Calculated properties

Compound; Space group; Method; Result
Sr5CaMg6; Immm; DFT (r2SCAN); resistivity times mean free path along worst axis 18.7 ×10⁻¹⁶ Ω m²
orthorhombic Sr₃Cu₉Si₂; Immm; DFT (r2SCAN); resistivity times mean free path along worst axis 42.3 ×10⁻¹⁶ Ω m²
orthorhombic La₄As₂SeS; Imma; r2SCAN+rVV10; resistivity times mean free path along worst axis 23.0 ×10⁻¹⁶ Ω m²
MgZn6Ga6; Immm; DFT (r2SCAN); resistivity times mean free path along worst axis 14.4 ×10⁻¹⁶ Ω m²
Fe6Co; R-3; DFT (r2SCAN); "resistivity times mean free path along worst axis 9.12 ×10⁻¹⁶ Ω m²; spin polarisation of current 55 %"
orthorhombic PdPt₁₄As; Amm2; DFT (r2SCAN); resistivity times mean free path along worst axis 7.64 ×10⁻¹⁶ Ω m²
triclinic Ni₂RuSe₄; P1̄; DFT (r2SCAN); resistivity times mean free path along worst axis 29.1 ×10⁻¹⁶ Ω m²
tetragonal La₂CoGaBi; P4/mmm; r2SCAN+rVV10; resistivity times mean free path along worst axis 24.3 ×10⁻¹⁶ Ω m²
tetragonal Y₂Pt₃CuGe₄; P4̄m2; DFT (r2SCAN); resistivity times mean free path along worst axis 15.0 ×10⁻¹⁶ Ω m²
tetragonal Sr₂MgAg₄Al₃; P4̄m2; DFT (r2SCAN); resistivity times mean free path along worst axis 17.9 ×10⁻¹⁶ Ω m²
Tc2C; P63/mmc; DFT (r2SCAN); resistivity times mean free path along worst axis 14.0 ×10⁻¹⁶ Ω m²
Bi2NiUO8; Cmmm; r2SCAN+U; resistivity times mean free path along worst axis 175 ×10⁻¹⁶ Ω m²
tetragonal FePd₂Pt₆; P4₂/mnm; DFT (r2SCAN); "resistivity times mean free path along worst axis 9.57 ×10⁻¹⁶ Ω m²; spin polarisation of current 15 %"
orthorhombic CaPdBi; Pnma; DFT (r2SCAN); resistivity times mean free path along worst axis 26.2 ×10⁻¹⁶ Ω m²
orthorhombic Zn₃Ga₆Sn; Cmc2₁; DFT (r2SCAN); resistivity times mean free path along worst axis 20.7 ×10⁻¹⁶ Ω m²
orthorhombic LaY₅Al₆; Immm; DFT (r2SCAN); resistivity times mean free path along worst axis 27.7 ×10⁻¹⁶ Ω m²
orthorhombic ScRh₃Si₂; Imma; DFT (r2SCAN); resistivity times mean free path along worst axis 61.5 ×10⁻¹⁶ Ω m²
tetragonal Mg₂NiRh₅B₂; P4/mbm; DFT (r2SCAN); "resistivity times mean free path along worst axis 31.6 ×10⁻¹⁶ Ω m²; spin polarisation of current 13 %"
monoclinic Zn₅Al; C2/m; DFT (r2SCAN); resistivity times mean free path along worst axis 8.09 ×10⁻¹⁶ Ω m²
monoclinic FrPbSb; C2/m; r2SCAN+rVV10; resistivity times mean free path along worst axis 362 ×10⁻¹⁶ Ω m²
tetragonal Ba₈Bi₄O₃; I4/mmm; r2SCAN+rVV10; resistivity times mean free path along worst axis 243 ×10⁻¹⁶ Ω m²
La3Al4Si6; P-3m1; DFT (r2SCAN); resistivity times mean free path along worst axis 176 ×10⁻¹⁶ Ω m²
Ti4Mo3Ir; Pmmm; DFT (r2SCAN); resistivity times mean free path along worst axis 10.1 ×10⁻¹⁶ Ω m²
tetragonal VMnPd₁₄; P4/mmm; DFT (r2SCAN); "resistivity times mean free path along worst axis 14.3 ×10⁻¹⁶ Ω m²; spin polarisation of current 14 %"
tetragonal V₃WCr₄; P4/mmm; DFT (r2SCAN); resistivity times mean free path along worst axis 18.0 ×10⁻¹⁶ Ω m²
monoclinic MgSnSb; P2₁/m; r2SCAN+rVV10; resistivity times mean free path along worst axis 97.8 ×10⁻¹⁶ Ω m²
monoclinic Hf₃Pd₄P₄; Pm; DFT (r2SCAN); resistivity times mean free path along worst axis 227 ×10⁻¹⁶ Ω m²
tetragonal SrNiRhSi₂; I4̄m2; DFT (r2SCAN); "resistivity times mean free path along worst axis 15.3 ×10⁻¹⁶ Ω m²; spin polarisation of current 22 %"
Ba3YHf2O9; P-3m1; DFT (r2SCAN); "resistivity times mean free path along worst axis 58.6 ×10⁻¹⁶ Ω m²; spin polarisation of current -100 %"
SrIrSn2; Cmcm; DFT (r2SCAN); resistivity times mean free path along worst axis 29.3 ×10⁻¹⁶ Ω m²
orthorhombic Mg₃Ni₄As₄; Immm; DFT (r2SCAN); resistivity times mean free path along worst axis 28.7 ×10⁻¹⁶ Ω m²
tetragonal Ca₂NiRh₄As₃; P4̄m2; DFT (r2SCAN); "resistivity times mean free path along worst axis 26.9 ×10⁻¹⁶ Ω m²; spin polarisation of current 33 %"